First-principles data

| Compound | Symmetry | Case | Functional | Calculated widest gap near the Fermi level [eV] | Calculated gap between filled and empty levels [eV] |
|---|---|---|---|---|---|
| SrH4O2I2 | C2/m | Br substituting for I, 1 in 6 | hybrid DFT (HSE06) | 5.261 | 5.261 |